Computed values

Within r²SCAN+rVV10, an unsupported (001) slab of rutile TiO₂ (space group P42/mnm) containing 10 cation layers (2×2 lateral supercell (A = 84 Å²), top and bottom surfaces each carrying 4 HCl) (remark: not checked against measurements) is found to have a surface stress f along the 9.17 Å cell axis (f > 0 for tension) of -1.58 N/m, an in-plane surface stress normal to the 9.17 Å lattice vector (positive = tensile) of -1.59 N/m and a magnitude of the shear component of the surface stress along the 9.17 Å axis of 0.03 N/m.